{"compound": "MgPb2SSe2", "space_group": "P-3m1", "method": "LDA", "remark": "doubtful: the gap is so narrow that the bands may be inverted", "hole mass (harmonic mean over directions) [m_e]": 0.135}
{"compound": "Sr2ScNbO6", "space_group": "I4/mmm, No. 139", "method": "PBE", "remark": "doubtful", "hole mass (harmonic mean over directions) [m_e]": 1.315}